First-principles data

Li5Ca2Zr3N7 (R3m, no. 160) was studied in HSE06, where its calculated smallest direct gap equals 2.45 eV.
Within HSE06, elpasolite Cs2NaYBr6 (Fm-3m, no. 225) is found to have a calculated smallest direct gap of 5.51 eV, a density of 3.80 g cm⁻³ and an E_compound − E_competing phases of -12 meV per atom. Measurements on Cs2NaYBr6 (Fm-3m) find a density of 3.9 g/cm³ (Ce-doped).
Within HSE06, K4ZnAs2 (R-3m, no. 166) is found to have a calculated smallest direct gap of 1.39 eV, a density of 2.38 g cm⁻³ and an E_compound − E_competing phases of -63 meV per atom.
Within r²SCAN+U, BiFe3O3(TeO3)3 (R3c, no. 161) is found to have a calculated smallest direct gap of 3.04 eV.
Within PBE, MgSc2O4 (Fd-3m) is found to have a calculated smallest direct gap of 3.89 eV.
monoclinic Ag2CO3 was studied in HSE06, where its calculated smallest direct gap equals 2.64 eV.
Within HSE06, RbLu3O4F2 (P-3m1, no. 164) is found to have a calculated smallest direct gap of 4.77 eV.
Within r²SCANh, LiThNSe (R-3m) is found to have a calculated smallest direct gap of 2.91 eV, a calculated E_gap with SO coupling of 2.63 eV, a density of 7.23 g cm⁻³ and an E_compound − E_competing phases of 7 meV per atom.